Ba1 Ga4 Pd2 Rh1 [R-3m], neutral interstitial Ba (Ba_i), supercell of 32 atoms / r2SCAN / largest shift of a host atom 0.539 Å
(11-20) Ba2 Mg1 Sn6 surface [P-3m1], d_slab = 13.9 Å / r2SCAN+D3(BJ)-ATM / work function 3.89 eV